Calculated properties

MACE-MPA-0 (machine-learned potential) run on Sr2TaSnO6 (P4/mmm) finished: bulk modulus B_0 = 73 GPa
r2SCAN meta-GGA run on W finished: bulk modulus B_0 = 332 GPa; vs experiment: bulk modulus 311 GPa (293 K)
PET-OMAD-S (machine-learned potential) run on InNbC2 (P6_3mc) finished: bulk modulus B_0 = 143 GPa
r2SCAN meta-GGA run on GaB2As2Sb (P3m1) finished: bulk modulus B_0 = 97 GPa
PET-OMat-S (machine-learned potential) run on InGaAlN3 (P3m1) finished: bulk modulus B_0 = 153 GPa
DFT (PBEsol) run on ordered GaP0.5Sb0.5 (P-4m2), lattice parameters set to In2PSb values (remark: doubtful) finished: bulk modulus B_0 = 15 GPa
PET-MAD-S 1.6 (machine-learned potential) run on GeCuPF (P4/mmm) finished: bulk modulus B_0 = 89 GPa
PET-OMat-S+D3(BJ) (machine-learned potential) run on GaP finished: bulk modulus B_0 = 82 GPa; vs experiment: bulk modulus 89 GPa (cubic)
DFT (PBEsol) run on MgCd3Zn2S6 (P3m1) finished: bulk modulus B_0 = 65 GPa
PET-OMat-S (machine-learned potential) run on Pt3CoSi4 (Pm) finished: bulk modulus B_0 = 181 GPa
PET-OMAD-S (machine-learned potential) run on ZrNbSiGe (Pmm2) finished: bulk modulus B_0 = 131 GPa
PET-MAD-S 1.6 (machine-learned potential) run on In2B2P3As (Pmm2) finished: bulk modulus B_0 = 96 GPa